Calculated properties

trigonal CdZn₃Te₄ [P3m1] / DFT-PBEsol / calculated minimum direct band gap 0.671 eV
orthorhombic In₃AlP₃Sb [Amm2], on the lattice of Ga3AlP3Sb / DFT-PBE / calculated minimum direct band gap 0.719 eV
graphite (carbon) [P6₃/mmc], +2.25% shear strain between [1-100] and [11-20] / GFN1-xTB (tight binding) / softest optical mode frequency at q = 0 (negative if unstable) 20.98 cm^-1
monoclinic Bi₂Sb₂SeTe₅ [Cm], +4.5% uniaxial strain along [010] / PET-MAD-S 1.6+D3(BJ) (machine-learned potential) / strain energy per atom 8.086 meV/atom / tension-positive uniaxial stress 1.709 GPa
monoclinic Pt₃PdGeSi₃ [Pm], +4.5% biaxial strain in the (100) plane, other dimensions held / DFT-PBEsol / calculated energy band gap 0.0 eV
rhombohedral CuZnGe₂O₆ [R3] / DFT-PBE (remark: doubtful) / net magnetization 0.1 μB per atom
cubic aluminum arsenide, +2% biaxial strain in the (111) plane / GW (G0W0@PBE) / calculated minimum direct band gap 2.291 eV; vs experimental value: unstrained AlAs (zincblende, F-43m): smallest direct gap 3.03 eV (300 K, excitonic gap, photoluminescence)
monoclinic GeSi₂ [C2/c], -3.6% biaxial strain in the (001) plane, other dimensions held / Tersoff (force field) / strain energy per atom 41.10 meV/atom / mean in-plane normal stress in the tension-positive convention -9.432 GPa
Cd2SeTe [P-4m2] / DFT-PBE / mass per unit volume 5.420 g cm⁻³ / nearest-neighbor distance averaged over all atoms 2.749 angstrom / lattice constant a 4.543 angstrom / lattice constant c 6.404 angstrom / minimum nearest-neighbour distance for Cd 2.717 angstrom
InGa2As2Sb [P3m1] / DFT-PBE / ΔEf -0.2 eV/atom
monoclinic Ta₂NbSe₂Te₄ [Cm], +1.5% uniaxial strain along [001] / optB88-vdW / electronic density of states near the Fermi level (within about 0.2 eV) 0.427 states/eV per atom / strain energy per atom 0.524 meV/atom / tension-positive uniaxial stress 0.401 GPa
hexagonal Ge₃Si [P6₃mc] / GFN1-xTB (tight binding) / softest optical mode frequency at q = 0 (negative if unstable) 43.85 cm^-1
monoclinic SnSi₅C₄Ge₂ [Cm], +2.25% biaxial strain in the (010) plane / DFT (r2SCAN) / electronic density of states near the Fermi level (within about 0.4 eV) 0.106 states/eV per atom / mean in-plane normal stress in the tension-positive convention 6.542 GPa
tetragonal palladium sulfide [P4₂/m], on the lattice of PdSe / DFT (r2SCAN) (remark: doubtful: the gap is so narrow that the bands may be crossed or inverted) / calculated minimum direct band gap 0.111 eV; vs experimental value: PdS (P42/m): band gap 1.6 eV (approximate, n-type)
SnSiO4 [P2] / DFT-PBE / conduction-band effective mass 0.53 m_e
orthorhombic BaSrSb [Imm2] / DFT-PBE / cell volume per atom 41 Å^3/atom